Computed values

According to HSE06 with spin–orbit coupling, InAlN (In content 25%)/AlGaN (Al content 37.5%), (0001) orientation, at the in-plane lattice constant of GaN has a theoretical Eg(Al0.375Ga0.625N) of 3.88 eV. According to HSE06 with spin–orbit coupling, InAlN (In content 25%)/GaN, (0001) orientation, at the in-plane lattice constant of GaN has a theoretical Eg(GaN) of 3.22 eV. At the HSE06 with spin–orbit coupling level, In0.6875Ga0.3125As0.875Sb0.125/In0.6875Al0.3125As0.875Sb0.125, (001) orientation, at the in-plane lattice constant of In0.9375Al0.0625As shows a theoretical Eg(In0.6875Al0.3125As0.875Sb0.125) of 0.668 eV. At the HSE06 with spin–orbit coupling level, InAlN (In content 31.25%)/In0.3125Al0.4375Ga0.25N, (0001) orientation, at the in-plane lattice constant of ZnO shows a theoretical Eg(In0.3125Al0.4375Ga0.25N) of 2.77 eV. According to HSE06 with spin–orbit coupling, Si0.875Sn0.125/Si0.1875Ge0.8125 on Si0.25Ge0.75(001) has a theoretical Eg(Si0.1875Ge0.8125) of 0.932 eV.